Computed values

## Sc3GaO6 in R-3
HSE06 results
volume: 11.3 Å³ per atom

## InCrTeO6 in No. 163
r2SCAN+U+rVV10 results
shear modulus: 89 GPa
Young's modulus: 230 GPa

## Zr3Ta2Ga3 in No. 193, (11-22) face
r2SCAN+rVV10 results
work function: 4.01 eV

## Ni4Si in No. 87
r2SCAN results
mean energy of a set of vacancies: 1.16 eV

## BaNiO2 in Cmcm, (131) surface, no spin
r2SCAN+U results
surface energy: 1.09 J/m²

## Gd3Ga5O12 in Ia-3d
r2SCAN results
formation energy: -2.77 eV per atom

## Lu6In5SbO18 in Cm
an optimally tuned hybrid (PBE-based) results
tuned share of exact exchange at short range: 24.2 %
spread of the Wannier function that it's tuned on: 8.68 Å²

## Ga4C3 in No. 166
HSE06 results
calculated band gap: 1.10 eV

## Sr7ZrSi6O21 in No. 148
DD-r2SCANH with spin-orbit coupling results
excess of the least direct gap over the band gap by DD-r2SCANH: 0.00 eV

## Zr2GeTe in No. 160
r2SCAN results
shear modulus: 59 GPa
Young's modulus: 148 GPa

## breithauptite (NiSb), (10-10) face
r2SCAN results
remark: on (10−10), next to Ni
barrier to splitting gaseous H2 in r2SCAN: 0.28 eV
transition-state energy for splitting H2 in r2SCAN: 0.28 eV

## ThCo2Sn2 in P4/nmm
r2SCAN results
remark: another defect is cheaper
energy of the cheapest swap of two unlike atoms: 1.09 eV

## CaMg3Al8 in P3m1
r2SCAN results
adsorption energy of OH by r2SCAN: -1.46 eV
adsorption energy of Cl by r2SCAN: -1.84 eV
adsorption energy of Cl less that of OH by r2SCAN: -0.379 eV

## CsTmCdTe3 in Cmcm
HSE06 results
remark: 4f levels left out
calculated band gap: 2.20 eV
measured: band gap = 2.01 eV (orthorhombic)

## PrEuPd4 in No. 216
r2SCAN results
formation energy: -0.77 eV per atom

## Cd31MoO16Te16 in No. 5
r2SCAN results
formation energy: -0.76 eV per atom

## SrSiO3 in P-1
r2SCAN+U ΔSCF, scaled to measurement results
estimated energy of Ce³⁺'s lowest 4f-5d absorption: 3.70 eV

## Ag2CuPO4 in No. 1, Cr replacing Cu
the study of a defect (r2SCAN, against HSE06's band edges) results
defect's formation energy in mid-gap, under the growth that favours it: 2.65 eV

## YCuTeSe in No. 14
r2SCAN+rVV10 results
calculated band gap: 0.81 eV

## Sc4Ir3Zn in No. 139, (211) face
r2SCAN results
surface energy: 1.87 J/m²

## CePd2Si2 in No. 139
r2SCAN results
magnetic moment: 0.00 μB per atom

## ZrCuSiP in No. 129, (111) face
r2SCAN results
work function: 4.16 eV

## ordered In2Te0.0625Se2S0.9375 in No. 44
HSEsol results
formation energy: -0.60 eV per atom

## Sc2Mo in P4/nmm, (001) surface
r2SCAN results
surface energy: 0.96 J/m²